DFT-r2SCAN gives LaScAl2 (P4/mmm) an average volume of lanthanum atoms by Bader partitioning of 25.0 Å^3, an average volume of scandium atoms by Bader partitioning of 13.0 Å^3 and an average volume of aluminum atoms by Bader partitioning of 27.5 Å^3.
r2SCAN+rVV10 predicts that struvite-type RbMgAsO4·6H2O has an average volume of rubidium atoms by Bader partitioning of 29.1 Å^3, an average volume of magnesium atoms by Bader partitioning of 4.7 Å^3, an average volume of hydrogen atoms by Bader partitioning of 1.6 Å^3, an average volume of arsenic atoms by Bader partitioning of 8.0 Å^3 and an average volume of oxygen atoms by Bader partitioning of 17.9 Å^3.
r2SCAN+U gives MgFe2Mo2O8Cl2 (C2/m) an average volume of magnesium atoms by Bader partitioning of 4.8 Å^3, an average volume of iron atoms by Bader partitioning of 10.2 Å^3, an average volume of molybdenum atoms by Bader partitioning of 11.0 Å^3, an average volume of oxygen atoms by Bader partitioning of 17.1 Å^3 and an average volume of chlorine atoms by Bader partitioning of 30.7 Å^3.
DFT-r2SCAN predicts that Hg3O2(SO4) (P31) has an average volume of mercury atoms by Bader partitioning of 20.2 Å^3, an average volume of sulfur atoms by Bader partitioning of 3.6 Å^3 and an average volume of oxygen atoms by Bader partitioning of 13.9 Å^3.
DFT-r2SCAN predicts that NbMoPt14 (P4/mmm) has an average volume of niobium atoms by Bader partitioning of 11.2 Å^3, an average volume of molybdenum atoms by Bader partitioning of 11.9 Å^3 and an average volume of platinum atoms by Bader partitioning of 15.9 Å^3.
DFT-r2SCAN gives KPO3NH3 (P21/c) an average volume of potassium atoms by Bader partitioning of 19.8 Å^3, an average volume of phosphorus atoms by Bader partitioning of 3.2 Å^3, an average volume of oxygen atoms by Bader partitioning of 18.6 Å^3, an average volume of nitrogen atoms by Bader partitioning of 14.8 Å^3 and an average volume of hydrogen atoms by Bader partitioning of 2.4 Å^3.
DFT-r2SCAN predicts that TiGe (Pnma) has an average volume of titanium atoms by Bader partitioning of 11.1 Å^3 and an average volume of germanium atoms by Bader partitioning of 20.7 Å^3.
DFT-r2SCAN gives NbRh2Au (P4/mmm) an average volume of niobium atoms by Bader partitioning of 12.4 Å^3, an average volume of rhodium atoms by Bader partitioning of 15.7 Å^3 and an average volume of gold atoms by Bader partitioning of 17.5 Å^3.
r2SCAN+U gives K2Li2NpO4 (C2/m) an average volume of potassium atoms by Bader partitioning of 19.4 Å^3, an average volume of lithium atoms by Bader partitioning of 2.9 Å^3, an average volume of neptunium atoms by Bader partitioning of 16.6 Å^3 and an average volume of oxygen atoms by Bader partitioning of 17.1 Å^3.
r2SCAN+rVV10 gives AuIBr (P-1) an average volume of gold atoms by Bader partitioning of 23.5 Å^3, an average volume of iodine atoms by Bader partitioning of 37.6 Å^3 and an average volume of bromine atoms by Bader partitioning of 33.2 Å^3.
DFT-r2SCAN gives Nb10Ge6S (P-31m) an average volume of niobium atoms by Bader partitioning of 15.1 Å^3, an average volume of germanium atoms by Bader partitioning of 18.6 Å^3 and an average volume of sulfur atoms by Bader partitioning of 16.7 Å^3.
r2SCAN+U predicts that SrCa5Mn4Ga2O16 (Pm) has an average volume of strontium atoms by Bader partitioning of 14.9 Å^3, an average volume of calcium atoms by Bader partitioning of 11.4 Å^3, an average volume of manganese atoms by Bader partitioning of 7.1 Å^3, an average volume of gallium atoms by Bader partitioning of 9.1 Å^3 and an average volume of oxygen atoms by Bader partitioning of 13.1 Å^3.
r2SCAN+rVV10 gives CuSbTe3 (P21/m) an average volume of copper atoms by Bader partitioning of 14.0 Å^3, an average volume of antimony atoms by Bader partitioning of 26.8 Å^3 and an average volume of tellurium atoms by Bader partitioning of 33.9 Å^3.
DFT-r2SCAN gives Mg3Au6In (P21/m) an average volume of magnesium atoms by Bader partitioning of 5.7 Å^3, an average volume of gold atoms by Bader partitioning of 24.2 Å^3 and an average volume of indium atoms by Bader partitioning of 17.2 Å^3.
DFT-r2SCAN predicts that Cr2Co3Ni3 (Pmmm) has an average volume of chromium atoms by Bader partitioning of 9.8 Å^3, an average volume of cobalt atoms by Bader partitioning of 11.4 Å^3 and an average volume of nickel atoms by Bader partitioning of 11.6 Å^3.
r2SCAN+rVV10 predicts that Y2MgBi (P4/mmm) has an average volume of yttrium atoms by Bader partitioning of 21.2 Å^3, an average volume of magnesium atoms by Bader partitioning of 25.7 Å^3 and an average volume of bismuth atoms by Bader partitioning of 41.7 Å^3.
DFT-r2SCAN gives CeNiGa2 (Cmmm) an average volume of cerium atoms by Bader partitioning of 21.4 Å^3, an average volume of nickel atoms by Bader partitioning of 15.6 Å^3 and an average volume of gallium atoms by Bader partitioning of 19.4 Å^3.
r2SCAN+rVV10 gives C6H10MnN8O (P-1) an average volume of manganese atoms by Bader partitioning of 9.9 Å^3, an average volume of carbon atoms by Bader partitioning of 9.1 Å^3, an average volume of oxygen atoms by Bader partitioning of 18.7 Å^3, an average volume of nitrogen atoms by Bader partitioning of 14.2 Å^3 and an average volume of hydrogen atoms by Bader partitioning of 5.2 Å^3.
DFT-r2SCAN gives CsCaCuH4 (P21/m) an average volume of cesium atoms by Bader partitioning of 38.1 Å^3, an average volume of calcium atoms by Bader partitioning of 14.1 Å^3, an average volume of copper atoms by Bader partitioning of 16.8 Å^3 and an average volume of hydrogen atoms by Bader partitioning of 11.4 Å^3.
DFT-r2SCAN predicts that Pr2MgGe2 (P4/mbm) has an average volume of praseodymium atoms by Bader partitioning of 23.5 Å^3, an average volume of magnesium atoms by Bader partitioning of 14.8 Å^3 and an average volume of germanium atoms by Bader partitioning of 31.7 Å^3.
r2SCAN+rVV10 predicts that KBiSnCl6 (P42nm) has an average volume of potassium atoms by Bader partitioning of 20.8 Å^3, an average volume of bismuth atoms by Bader partitioning of 20.6 Å^3, an average volume of tin atoms by Bader partitioning of 22.6 Å^3 and an average volume of chlorine atoms by Bader partitioning of 35.8 Å^3.
r2SCAN+U gives Cs2CuPuI6 (C2/m) an average volume of cesium atoms by Bader partitioning of 43.7 Å^3, an average volume of copper atoms by Bader partitioning of 17.7 Å^3, an average volume of plutonium atoms by Bader partitioning of 22.5 Å^3 and an average volume of iodine atoms by Bader partitioning of 52.8 Å^3.
r2SCAN+rVV10 gives Cs2KThAt6 (P4/mmm) an average volume of cesium atoms by Bader partitioning of 49.9 Å^3, an average volume of potassium atoms by Bader partitioning of 20.1 Å^3, an average volume of thorium atoms by Bader partitioning of 26.9 Å^3 and an average volume of astatine atoms by Bader partitioning of 65.1 Å^3.
r2SCAN+rVV10 gives K4Sn3Se8 (Ccce) an average volume of potassium atoms by Bader partitioning of 21.7 Å^3, an average volume of tin atoms by Bader partitioning of 20.4 Å^3 and an average volume of selenium atoms by Bader partitioning of 38.6 Å^3.
DFT-r2SCAN gives MgZrPd2Ga2 (P-3m1) an average volume of magnesium atoms by Bader partitioning of 5.8 Å^3, an average volume of zirconium atoms by Bader partitioning of 14.7 Å^3, an average volume of palladium atoms by Bader partitioning of 22.9 Å^3 and an average volume of gallium atoms by Bader partitioning of 17.4 Å^3.
DFT-r2SCAN gives SrAlB3O7 (Cmme) an average volume of strontium atoms by Bader partitioning of 15.5 Å^3, an average volume of aluminum atoms by Bader partitioning of 3.3 Å^3, an average volume of boron atoms by Bader partitioning of 1.2 Å^3 and an average volume of oxygen atoms by Bader partitioning of 11.9 Å^3.
DFT-r2SCAN gives SrPtAu2In (Imm2) an average volume of strontium atoms by Bader partitioning of 18.6 Å^3, an average volume of platinum atoms by Bader partitioning of 25.4 Å^3, an average volume of gold atoms by Bader partitioning of 25.3 Å^3 and an average volume of indium atoms by Bader partitioning of 19.2 Å^3.
DFT-r2SCAN predicts that SrMgIn4 (Immm) has an average volume of strontium atoms by Bader partitioning of 21.3 Å^3, an average volume of magnesium atoms by Bader partitioning of 9.8 Å^3 and an average volume of indium atoms by Bader partitioning of 33.7 Å^3.
DFT-r2SCAN gives HfSiO4 (I41/amd) an average volume of hafnium atoms by Bader partitioning of 9.4 Å^3, an average volume of silicon atoms by Bader partitioning of 2.8 Å^3 and an average volume of oxygen atoms by Bader partitioning of 13.1 Å^3.
DFT-r2SCAN gives Y4AuS3 (Cmmm) an average volume of yttrium atoms by Bader partitioning of 15.4 Å^3, an average volume of gold atoms by Bader partitioning of 34.4 Å^3 and an average volume of sulfur atoms by Bader partitioning of 27.9 Å^3.
DFT-r2SCAN gives SmCo2B2 (I4/mmm) an average volume of samarium atoms by Bader partitioning of 16.9 Å^3, an average volume of cobalt atoms by Bader partitioning of 11.2 Å^3 and an average volume of boron atoms by Bader partitioning of 10.9 Å^3.
r2SCAN+rVV10 gives C11H18N2O3S2 (P-1) an average volume of carbon atoms by Bader partitioning of 7.8 Å^3, an average volume of hydrogen atoms by Bader partitioning of 6.2 Å^3, an average volume of oxygen atoms by Bader partitioning of 16.4 Å^3, an average volume of nitrogen atoms by Bader partitioning of 12.1 Å^3 and an average volume of sulfur atoms by Bader partitioning of 27.1 Å^3.